Relaxed structures from a DFT study of the reaction Cl* + H* → HCl(g) (recombinative desorption) at two bonded surface atoms (Ga-Cl and N-H) on otherwise clean GaN(11-20)

They can include metastable forms and reference structures, such as a clean host or a free molecule. Learned potentials proposed many of the starting structures, and made any amorphous part.

A slab (ClGa40H17N40), relaxed in r2SCAN+rVV10 with the first 32 atoms held:
98
Lattice="11.0051 0 0 0 10.3482 0 0 0 22.5" pbc="T T F"
H 3.844 2.071 6
H 9.347 2.071 6
H 1.658 4.658 6
H 7.161 4.658 6
H 3.844 7.245 6
H 9.347 7.245 6
H 1.658 9.832 6
H 7.161 9.832 6
H 1.394 2.281 6.458
H 6.897 2.281 6.458
H 4.109 4.868 6.458
H 9.611 4.868 6.458
H 1.394 7.455 6.458
H 6.897 7.455 6.458
H 4.109 10.042 6.458
H 9.611 10.042 6.458
Ga 0.917 0 7.284
Ga 6.42 0 7.284
N 0.917 1.949 7.284
N 6.42 1.949 7.284
Ga 4.585 2.587 7.284
Ga 10.088 2.587 7.284
N 4.585 4.536 7.284
N 10.088 4.536 7.284
Ga 0.917 5.174 7.284
Ga 6.42 5.174 7.284
N 0.917 7.123 7.284
N 6.42 7.123 7.284
Ga 4.585 7.761 7.284
Ga 10.088 7.761 7.284
N 4.585 9.71 7.284
N 10.088 9.71 7.284
Ga 3.646 0.027 8.867
Ga 9.148 0.026 8.869
N 3.686 1.974 8.891
N 9.189 1.972 8.891
Ga 1.854 2.615 8.87
Ga 7.359 2.62 8.87
N 1.818 4.561 8.893
N 7.309 4.564 8.903
Ga 3.651 5.201 8.871
Ga 9.142 5.2 8.869
N 3.685 7.145 8.891
N 9.189 7.145 8.889
Ga 1.853 7.788 8.87
Ga 7.358 7.785 8.869
N 1.816 9.734 8.89
N 7.318 9.732 8.887
Ga 4.608 2.609 10.45
N 6.434 7.152 10.447
Ga 0.899 0.029 10.456
Ga 6.413 0.029 10.457
N 0.933 1.982 10.456
N 6.443 1.98 10.456
Ga 10.097 2.614 10.462
N 4.577 4.56 10.47
N 10.064 4.564 10.454
Ga 0.894 5.204 10.456
Ga 6.419 5.206 10.505
N 0.929 7.154 10.455
Ga 4.604 7.794 10.452
Ga 10.093 7.787 10.462
N 4.57 9.745 10.452
N 10.069 9.739 10.454
Ga 3.651 5.221 12.044
Ga 3.647 0.018 12.091
Ga 9.154 0.015 12.1
N 3.664 1.976 12.063
N 9.177 1.961 12.074
Ga 1.841 2.613 12.096
Ga 7.365 2.617 12.103
N 1.846 4.56 12.066
N 7.306 4.557 12.114
Ga 9.137 5.184 12.1
N 3.658 7.146 12.058
N 9.168 7.133 12.069
Ga 1.842 7.791 12.094
Ga 7.341 7.763 12.099
N 1.83 9.735 12.063
N 7.343 9.713 12.053
Ga 0.737 0.146 13.447
Ga 6.244 0.101 13.428
Ga 4.778 2.656 13.436
Ga 0.727 5.331 13.423
Ga 4.776 7.908 13.421
Ga 10.265 2.73 13.458
Ga 10.257 7.9 13.452
N 6.43 1.911 13.616
N 4.599 4.535 13.617
N 10.09 4.539 13.621
N 0.933 7.136 13.646
N 6.416 7.138 13.627
N 4.557 9.717 13.639
N 10.077 9.713 13.645
N 0.937 1.957 13.652
Ga 6.473 5.278 13.747
H 4.132 4.794 14.485
Cl 7.187 4.548 15.662
